Computed values

We ran r²SCAN+U on triclinic Ni₅Cr₂O₈ (P1̄, no. 2) and found that its largest site-resolved magnetic moment is 2.48 μ_B, its magnetisation μ_0M is 0.65 T and its energy by which FM order is favored over the best competing order is -39.1 meV per magnetic atom.
We ran r²SCAN+rVV10 on orthorhombic Pb₂Bi₂Cu₂O₄TeSe (Pmma, no. 51) and found that its exfoliation energy is 26.0 meV/Å².
When tetragonal Ti₇Ta₂Pd₁₁ (P4mm, no. 99) (NSP calculation) is calculated with DFT-r2SCAN, the mass density is 9.85 g/cc, the cohesive energy E_c is 5.22 eV atom⁻¹ and the electronic DOS g(E_F) is 0.578 per eV per atom.
When monoclinic MnFeCoSb (P2₁/m, no. 11) is calculated with DFT-r2SCAN, the atomic volume is 14.8 A^3/atom.